* Sb for Si in plane 2 (site 1, with 4 Si as neighbours) at a contact of amorphous Mo0.33Si0.67 on Si, sample 4: HSE06+SOC segregation energy with respect to a bulk site -0.827 eV, electron barrier height shift -0.381 eV
* oxygen on a monolayer of Ti on Re(0001) at +2% strain: HSE06 (VASP) (remark: may be unconverged) adsorbate-induced work function change at 1/4 ML 0.35 eV